DFT results

With PBEsol, we obtain for Li-doped zincblende Zn₀.₆₇Mg₀.₃₃O (4.17% cation substitution) with charge-compensating vacancies on 2.08% of the O sites (fully relaxed Zn₃₀Mg₁₆Li₂O₄₇ supercell, one special quasi-random structure) (remark: the same calculation in HSE06 missed its lab check) a computed energy band gap (counting any defect levels) of 1.31 eV.
With r2SCAN+rVV10, we obtain for the etch reaction ScF3(s) + 3 Hacnac(g) → Sc(acnac)3(g) + 3 HF(g) (acnac = 4-iminopent-2-en-2-olate) of bulk ScF3 [Pm-3m] a net reaction energy per atom removed of 3.42 eV.
With HSE06, we obtain for the v_O–C_Al center in corundum (aluminum(III) oxide) (total spin moment of 0 μB in the +1 charge state and 1 μB in the 0 charge state, with a metastable structure in the +1 charge state) (remark: it has rearranged away from the named sites; one charge is never the lowest (negative U); such values missed their lab check) a lattice relaxation energy in charge state +1, starting from the relaxed structure of charge state 0 of 1.76 eV, a Huang–Rhys factor S for relaxation in charge state +1 from the geometry of charge state 0 of 23, an effective phonon energy at charge +1, +1/0 configuration coordinate of 70 meV, a lattice relaxation energy in charge state 0, starting from the relaxed structure of charge state +1 of 1.78 eV, a Huang–Rhys factor S for relaxation in charge state 0 from the geometry of charge state +1 of 25 and an effective phonon energy at charge 0, +1/0 configuration coordinate of 65 meV.
Calculations on the Cᵢ–Ti_Si center in 4H-carborundum [P6₃mc] (4H polytype, charge +1, spin 1/2, on the quasi-cubic site of Si, about Cs symmetry, nucleus: Ti with 6 C at 1.98 to 2.59 Å, part of the defect, 2.31 Å from the atom with the most spin) with r2SCAN on HSE06 geometries (remark: this charge is never the stable one) yield a ∫(ρ↑ − ρ↓) dV over the atom's Voronoi cell of 0.275 electrons.
With HSE06, we obtain for a Pd_Ti center in rutile titanium(IV) oxide [P4₂/mnm] (charge +1, spin 1/2, about C1 symmetry, nucleus: O with 3 Ti at 1.92 to 2.03 Å, 2.74 Å from the atom with the most spin, mean of 2 alike) (remark: a lower, rearranged state exists) an atomic p spin population ρp (PAW sphere) of 0.025 electrons.
With RPBE//rev-vdW-DF2, we obtain for the step (CH₃)₂NNH₂* → N(CH₃)₂* + NH₂* on the (110) surface of molybdenum precovered with 2.3 (Cp) per nm² (surface cell area 1.75 nm²) (remark: the clean surface's cell may differ in width) a difference in gas-referenced transition-state energy between the covered and clean surfaces (covered − clean) of 1.05 eV.
With LAK on r2SCAN geometries, we obtain for an In atom (bonded to 5 O at 2.08 to 2.25 Å) in amorphous 10:1:1 indium-gallium-zinc oxide (quenched sample no. 5, free of defects) (remark: such values missed their lab check, which had only other elements; a learned potential made the glass) a quadrupole coupling constant C_Q of ¹¹⁵In of 297 MHz.
Calculations on a Tiᵢ center in zincblende cadmium(II) telluride with r2SCAN+rVV10 with HSE06 band edges (remark: a lower state may be missing; a further charge may be stable) yield a lower limit of the stable charge states of 0.00 e.
With ωB97M-V/SMD//B3LYP-D4, we obtain for the reaction of Si(NHSiH₃)(NH₂)₂-NH₂ (cluster model of silicon nitride) with HO₂⁻ in water that cleaves the Si-N bond of the cluster while leaving the O-O bond of HO₂⁻ intact (plus 3 explicit H2O, etchant conc. 1 M, proceeding associatively) (remark: this method missed its lab check) an electronic energy of the reactant complex relative to the isolated reactants of -45.2 kJ/mol, an electronic energy of TS1 (Si–O bond formation) relative to the isolated reactants of -22.7 kJ/mol, a relative electronic energy of the first intermediate (adduct, separated reactants = 0) of -41.6 kJ/mol, a TS2 electronic energy (H transfer, vs. free reactants) of -25.5 kJ/mol, an electronic energy of the second intermediate (adduct) relative to the isolated reactants of -58.9 kJ/mol and a third-step (Si–N bond scission) transition-state electronic energy relative to the reactants at infinite separation of -47.1 kJ/mol.
Calculations on surface-bound CH₃N(CH₃)CH₂CH₂NCH₂ on aluminum-terminated NiAl(100) with RPBE//rev-vdW-DF2 (remark: the same calculation in rev-vdW-DF2 missed its lab check on binding energies) yield a Gibbs free energy change on adsorption (harmonic) at 200 °C and 10 Pa of -0.20 eV, a Gibbs free energy change on adsorption (harmonic) at 300 °C and 10 Pa of 0.13 eV and a Gibbs free energy change on adsorption (harmonic) at 400 °C and 10 Pa of 0.46 eV.
With HSE06 on r2SCAN geometries, we obtain for an O atom (bonded to 1 In and 3 Zn; 3.67 Å from the defect) (the higher in coupling of 2 such) at interstitial H (charge +1; as a hydroxyl; nearest metals Zn at 2.2 Å, In at 2.5 Å, Zn at 2.5 Å, In at 2.5 Å and In at 2.6 Å) in amorphous 5:1:6 indium-gallium-zinc oxide (remark: such values missed their lab check; a learned potential made the glass) a ¹⁷O C_Q of 1.74 MHz.
Calculations on CH₃OH adsorbed on Rh(111) precovered with 1.3 hfac per nm² (1.57 nm² cell, hfac: hexafluoroacetylacetonate) with rev-vdW-DF2 (remark: this method missed its lab check on clean surfaces; the clean surface's cell may differ in width) yield a ΔE_ads relative to the clean surface (positive = weaker adsorption) of -0.50 eV.
With rev-vdW-DF2, we obtain for the surface reaction AlF₃_ad → AlF₂_ad + F_ad on Al-terminated Al₃Ta(110) in the presence of 8.6 coadsorbed C per nm² (surface cell area 1.4 nm²) (remark: the layer has a lower arrangement that the search missed; the surface itself rearranges; counts from the reactant's rearranged layer; the top may be too high, as its layer is in a higher form than the reactant's; may include a further rebuilding of the surface) an Al–F distance in the transition state, breaking bond of 2.61 Å, a TS imaginary mode frequency with a frozen slab (absolute value) of 84 cm⁻¹, a net QTAIM charge on the adsorbate in the transition state of -1.35 e and a change in forward activation energy on including zero-point energy of -0.04 eV.
With r2SCAN, we obtain for the Y_La–Sr_La center in hexagonal lanthanum sesquioxide [P3̄m1] (charge -1, atom: Y with 7 O at 2.22 to 2.76 Å, part of the defect) a QTAIM atomic charge of Y in the ground state of 2.18 e.
With PBEsol on r2SCAN+rVV10 geometries, we obtain for a shorted capacitor of polar (Pca21) ZrO2 (001) between W(110) electrodes (8 cation planes thick, bcc W strained to fit the film, abrupt single-domain model, polarization counted from cubic fluorite, with 1/2 O removed for each outermost cation at its top interface, polarized away from the top interface) (remark: not checked against measurements; includes any change in the interface's reconstruction) a relative formation energy ΔEf (stoichiometric interface as zero, O₂ reservoir at 0 K, uncorrected) of 4.12 eV per O removed.
With r2SCAN, we obtain for gallium interstitial in amorphous Y₂O₃ (charge: +3, configurational average over supercells) (remark: a learned potential made the glass) a Bader net charge qB of Ga at the initial site of the migration path of 1.92 e, a total magnetic moment in the initial state of migration of 0.0 Bohr magnetons, a Ga nearest-neighbor distance before migration of 1.90 Å and a distortion energy of the amorphous matrix in the initial state of migration of 6.17 eV.